SnBiSbTe4, sheet, uniaxially strained in-plane by +3%, normal to a shortest lattice vector / PET-OMat-S (machine-learned potential) / energy relative to the unstrained structure: 3.558 meV per atom / uniaxial stress (tension positive): 1.577 N/m
PbSiGe6 in No. 38, +1.6% axial strain in the [010] direction / DFT-PBEsol / energy relative to the unstrained structure: 2.081 meV per atom / σ_uniaxial (tensile > 0): 1.371 GPa
α-AgSbS2 in No. 15, -1.5% axial strain in the [001] direction / DFT-r2SCAN / energy relative to the unstrained structure: 0.622 meV per atom / σ_uniaxial (tensile > 0): -0.545 GPa
ZrTi3N4 in No. 166, (0001)-plane biaxial strain: +1.6% / MACE-MPA-0 (machine-learned potential) / energy relative to the unstrained structure: 7.119 meV per atom / direction-averaged in-plane stress σip (positive for tension): 6.857 GPa
MoSi2C3 in No. 156, (0001)-plane biaxial strain: +1% / PET-OMat-S (machine-learned potential) / energy relative to the unstrained structure: 3.055 meV per atom / direction-averaged in-plane stress σip (positive for tension): 4.036 GPa
InGa4As5 in No. 160, -1.6% axial strain in the [1-100] direction / DFT-PBE / energy relative to the unstrained structure: 1.904 meV per atom / σ_uniaxial (tensile > 0): -1.476 GPa
Al2PAs in P-4m2, +2% uniaxial strain along [110] / r²SCAN+rVV10 / energy relative to the unstrained structure: 2.362 meV per atom / σ_uniaxial (tensile > 0): 1.812 GPa
1T-SnS2, (0001)-plane biaxial strain: -1.2% / PET-OMat-S+D3(BJ) (machine-learned potential) / energy relative to the unstrained structure: 3.459 meV per atom / direction-averaged in-plane stress σip (positive for tension): -2.085 GPa
Zr2TiGeO8 in No. 8, (010)-plane biaxial strain: -1.2% / DFT-r2SCAN / energy relative to the unstrained structure: 4.355 meV per atom / direction-averaged in-plane stress σip (positive for tension): -4.238 GPa
ScIrSi3 in I4mm, +1.5% uniaxial strain along [110] / PET-OMat-S (machine-learned potential) / energy relative to the unstrained structure: 1.168 meV per atom / σ_uniaxial (tensile > 0): 1.524 GPa
MgCdZn3O5 in No. 160, (10-10)-plane biaxial strain: +3% / SevenNet-l3i5+D3(BJ) (machine-learned potential) / energy relative to the unstrained structure: 12.04 meV per atom / direction-averaged in-plane stress σip (positive for tension): 4.996 GPa
alpha-quartz SiO2 in No. 154, -3.6% strain along the [0001] axis, no transverse cell relaxation / non-SCC DFTB (tight binding) / energy relative to the unstrained structure: 3.606 meV per atom / σ_uniaxial (tensile > 0): -2.686 GPa
ZrTiO4 in No. 51, (001)-plane biaxial strain: -3% / AM05 / energy relative to the unstrained structure: 18.88 meV per atom / direction-averaged in-plane stress σip (positive for tension): -7.811 GPa
Sb2SSeI2 in No. 31, under +5.4% shear between [100] and [001] / PBE+D3(BJ) / energy relative to the unstrained structure: 5.937 meV per atom / shear stress: 1.159 GPa
Zn5SeTe4 in Imm2, +2.25% biaxial strain in the (001) plane / DFT-r2SCAN / energy relative to the unstrained structure: 5.688 meV per atom / direction-averaged in-plane stress σip (positive for tension): 1.461 GPa
AlBN2 in P3m1, -1% uniaxial strain along [11-20] / PET-MAD-S 1.6 (machine-learned potential) / energy relative to the unstrained structure: 0.944 meV per atom / σ_uniaxial (tensile > 0): -3.657 GPa